Computed values

LAK on r2SCAN geometries gives an O atom (bonded to 1 In, 1 Ga and 1 Zn; 3.20 Å from the defect) at interstitial H (charge -1; as a hydroxyl; nearest metals Ga at 2.3 Å, Ga at 2.5 Å, In at 2.7 Å, In at 2.9 Å and Ga at 2.9 Å) in amorphous InGaZnO4 (cooled at 3 K/ps) (remark: such values missed their lab check; a learned potential made the glass; it may ionize in a larger cell; metals trap two of the electrons, and in HSE06 such forms are almost never as stable as charge +1; includes a lasting rearrangement of the glass) an electric quadrupole coupling constant C_Q of the O-17 nucleus of 4.28 MHz.